First-principles data

According to r²SCAN ΔSCF on r²SCAN+rVV10 geometries, a C atom (in a molecule with no bond to the surface; bonded to 2 H and 2 C) of intact adsorbed (2,4-dimethylpentadienyl)(ethylcyclopentadienyl)ruthenium on α-cristobalite SiO2(101) with 4.9 single silanols per nm² (coverage 0.61 per nm²) (remark: its lab check passed, but had no case like this) has a C 1s BE (vs. E_vac of the adsorbate-free surface, one-point calibration to experiment) of 290.55 eV.
According to PBEsol ΔSCF on r²SCAN+rVV10 geometries, a C atom (bonded to 2 H and 2 C) of intact adsorbed (2,4-dimethylpentadienyl)(ethylcyclopentadienyl)ruthenium on Ru(0001), with a quarter layer of O in hcp hollows (2×2) (coverage 0.99 per nm²) (remark: its lab check passed, but had no case like this; the hole is probably overscreened in this small cell) has a binding energy of the C 1s photoemission line (zero at the Fermi level, calibrated using one measured line) of 285.24 eV.
According to PBEsol ΔSCF on r²SCAN+rVV10 geometries, a C atom (bonded to 2 H, C and S) of intact adsorbed BuSH on a-HfO2 (6.7 OH/nm²) (adsorbed at a surface density of 0.84 × 10¹⁴ per cm²) (remark: its lab check passed, but had no case like this; one small patch, and a learned potential made the glass) has a C 1s BE (vs. E_vac of the adsorbate-free surface, one-point calibration to experiment) of 290.14 eV.
According to r²SCAN ΔSCF on r²SCAN+rVV10 geometries, a C atom (bonded to 3 H and Ga; one of 2 alike) of intact adsorbed GaMe3 on half-monolayer (2×1) phase of O in triply coordinated sites on Mo(110) (adsorbed at a surface density of 0.89 × 10¹⁴ per cm²) (remark: its lab check passed, but had no case like this; at best metastable, as a reacted form is lower) has a binding energy of the C 1s photoemission line (zero at the Fermi level, calibrated using one measured line) of 283.38 eV.
At the r²SCAN ΔSCF on r²SCAN+rVV10 geometries level, a C atom (in CHF2; bonded to H and 2 F, and to Si of the surface) of reacted CF2 (turned into CHF2 (with H from the slab, on Si)) on Si(111) surface with each outermost Si atom capped by one H atom (adsorbed at a surface density of 0.87 × 10¹⁴ per cm²) (remark: other products may be lower) shows a C 1s BE (vs. E_vac of the adsorbate-free surface, one-point calibration to experiment) of 293.06 eV.
According to PBEsol ΔSCF on r²SCAN+rVV10 geometries, a C atom (in C6H18N3Zr; bonded to 3 H and N; one of 6 alike) of the adsorbed product of the step Si-H* + Zr(NMe2)4 → Si-Zr(NMe2)3* + HNMe2 on Si0.5Ge0.5(100)-(2×1), with one H on each dimer atom (coverage 0.82 per nm²) (remark: its lab check passed, but had no case like this; one random arrangement of the alloy; the product may have lower forms) has a C 1s BE (vs. E_vac of the adsorbate-free surface, one-point calibration to experiment) of 290.85 eV.
At the r²SCAN ΔSCF on r²SCAN+rVV10 geometries level, a C atom (in CH3O; bonded to 3 H and O, and to La of the surface) of reacted MeOH (split into CH3O (on La) and H (on La and O)) on pristine hexagonal La2O3(0001) (adsorbed at a surface density of 0.83 × 10¹⁴ per cm²) (remark: its lab check passed, but had no case like this; other products may be lower; a little less sure, as it converged slowly) shows a C 1s BE (vs. E_vac of the adsorbate-free surface, one-point calibration to experiment) of 290.78 eV.
At the r²SCAN ΔSCF on r²SCAN+rVV10 geometries level, a C atom (bonded to 3 H and Si; one of 3 alike) of intact adsorbed SiHMe3 on Ir(111)-(2×2) with 0.25 ML of O in fcc sites (adsorbed at a surface density of 0.98 × 10¹⁴ per cm²) (remark: its lab check passed, but had no case like this; at best metastable, as a reacted form is lower) shows a binding energy of the C 1s photoemission line (zero at the Fermi level, calibrated using one measured line) of 283.80 eV.